Computed values

## Y2Al3BN6 (P3m1)
revPBE results
hole effective mass (harmonic mean over directions): 1.116 m_e

## Zr3SiO8 (P4/mmm), keeping the Zr3TiO8 lattice
PBE results
remark: doubtful
hole effective mass (harmonic mean over directions): 1.089 m_e

## 24R-SiC, biaxial ε_∥ = -3%, (0001) plane
optB88-vdW results
hole effective mass (harmonic mean over directions): 0.769 m_e
measured: unstrained SiC (6H, P63mc): hole mass = 1 m_e (single overall value)

## Cd2HgZnS4 (P3m1)
r2SCAN+rVV10 results
hole effective mass (harmonic mean over directions): 0.337 m_e

## BeSnO2 (I-42d)
mBJ results
hole effective mass (harmonic mean over directions): 0.614 m_e

## AgAlSSe (Cc)
PBEsol results
hole effective mass (harmonic mean over directions): 0.440 m_e

## BAlAsSb (R3m)
PBEsol results
hole effective mass (harmonic mean over directions): 0.213 m_e
Hill-averaged shear modulus G_H: 53.43 GPa
polycrystalline Young's modulus (Hill): 131.9 GPa
stiffness matrix element C11: 161.6 GPa
stiffness matrix element C12: 42.00 GPa

## perovskite CsCdF3
PBEsol+D3(BJ) results
remark: doubtful
hole effective mass (harmonic mean over directions): 1.024 m_e

## Y3Si6N11 (P4bm)
TPSS results
hole effective mass (harmonic mean over directions): 1.540 m_e

## TaNbO5 (I4mm), under 4 GPa pressure
PBE results
remark: doubtful
hole effective mass (harmonic mean over directions): 1.504 m_e

## beta-NaS, under 6 GPa pressure
r2SCAN results
remark: doubtful
hole effective mass (harmonic mean over directions): 0.920 m_e

## PbSi5N8 (I-4)
PBE results
hole effective mass (harmonic mean over directions): 1.280 m_e

## ordered Sr0.5Ca0.5HfO3 (I-42m)
BLYP results
hole effective mass (harmonic mean over directions): 0.943 m_e

## La4Zr3O12 (R-3), sheared by +4.5% between the [11-20] and [0001] axes
PBEsol results
hole effective mass (harmonic mean over directions): 1.070 m_e
strain energy E_s: 6.648 meV/atom
shearing stress (τ): 3.483 GPa

## ordered Zn0.75Hg0.25Se (Pm), under biaxial strain of -1.5% in the (010) plane, other dimensions fixed
PBEsol results
hole effective mass (harmonic mean over directions): 0.160 m_e
strain energy E_s: 5.260 meV/atom
average in-plane stress (tensile positive): -2.273 GPa

## In2AlPAs2 (Cm), -0.8% strain applied along the [010] axis
vdW-DF results
hole effective mass (harmonic mean over directions): 0.168 m_e